Computed values

Compound & Space group & System & Method & Remark & Result \\
\hline
La4Ge3 & I-43d & - & hybrid DFT (HSE06) & doubtful & density of states within about 0.4 eV of the Fermi level 0.306 states/eV per atom \\
geikielite (TiMgO3) & #148 & As substituting for Ti (As(Ti)), 1/8 substitution & LDA+U & - & net spin moment of the cell 1 μB; largest spin moment on one atom 0.242 μB \\